Calculated properties

a Si vacancy with added 3 H near the interface of SiO2 on the polar faces of 4H-SiC, 0.7 Å into the 4H-SiC from interface 1, the Si face, (0001), of 4H-SiC against SiO2 by HISS (remark: one site in one model; not checked against measurements) → binding energy (positive if bound) relative to 3 free H atoms (Fermi level at the CBM of 4H-SiC) 10.94 eV
V_GaH_3 complex near the Al2SiO5/GaN(0001) interface, 3.5 Å inside GaN from interface 1, Al2SiO5/GaN on the (0001) Ga face by r2SCAN meta-GGA (remark: one site in one model; the defect moves or rebonds away from this site; includes a wider rearrangement of the stack; not checked against measurements) → E_b relative to 3 isolated H atoms (E_b > 0 if bound), E_F at midgap of GaN 13.38 eV
Si vacancy with added 3 H near the interface of HfO2 on Si(001), d = 3.1 Å into Si, interface 1: upper Si(001)/HfO2 by HSE06 hybrid DFT (remark: one site in one model; includes a wider rearrangement of the stack; not checked against measurements) → total binding energy with respect to 3 isolated H atoms (positive = stable), with the charge state held at 0 8.45 eV
Ga vacancy with added 3 H near the interface of SiO2 on the polar faces of GaN, 3.3 Å inside GaN from interface 1, SiO2/GaN on the (0001) Ga face by HSE06 hybrid DFT (remark: one site in one model; not checked against measurements) → total binding energy with respect to 3 isolated H atoms (positive = stable), with the charge state held at 0 14.06 eV, E_b relative to 3 isolated H atoms (E_b > 0 if bound), E_F at midgap of GaN 13.55 eV, E_bind (positive = bound) referenced to 3 H atoms in vacuum, E_F = E_C of GaN 9.37 eV